First-principles data

* zircon-type HfSiO<sub>4</sub>, substitutional cadmium on the hafnium site (CdHf): DD-RSH-CAM (remark: this charge state isn't settled) distance from the Cd atom to its nearest neighbour, O (charge -2) 2.23 Å, displacement of the Cd atom from the lattice site (charge -2) 0.00 Å